{"compound": "a shorted capacitor of wurtzite Al0.67Sc0.33N (0001) between Si-ended NiSi2(111) electrodes", "system": "8 cation planes thick, ordered alloy with zigzag chains of the rarer cation, fluorite-type NiSi2 strained to fit the film, abrupt single-domain model, polarized from bottom to top, with one N moved from the film's outermost layer into the electrode at the top interface, one per 83 Å², neutral cell", "method": "r2SCAN+rVV10", "remark": "not checked against measurements", "relaxed vacancy–Si nearest-neighbor distance [Å]": 2.47, "relaxed vacancy–Sc nearest-neighbor distance [Å]": 2.38, "relaxed vacancy–N nearest-neighbor distance [Å]": 2.94, "relaxed vacancy–Al nearest-neighbor distance [Å]": 2.05, "distance from the moved N to the nearest Si (after relaxation) [Å]": 1.73, "distance from the moved N to the nearest Ni (after relaxation) [Å]": 1.99}